When In on Sn's site next to N on O's site in rutile SnO2 (P42/mnm) (charge +3, spin 1/2, about C1 symmetry, nucleus: Sn with 6 O at 2.01 to 2.16 Å, 3.18 Å from the atom with the most spin) is calculated with r2SCAN on HSE06 geometries (remark: the isotropic part lacks core polarization), the a_iso(¹¹⁹Sn) is 38.5 MHz and the ¹¹⁹Sn dipolar hyperfine coupling T (A∥ = a_iso + 2T) is -1.54 MHz.